DFT results

We ran DFT-PBEsol on NbAlN2 (P-6) and found that its formation energy is -0.99 eV/atom.